Computed values

sX-LDA run on BiInMn2O6 (R3, rhombohedral) finished: theoretical gap between the highest occupied and lowest unoccupied levels = 0.565 eV, largest on-site spin moment = 4.569 Bohr magnetons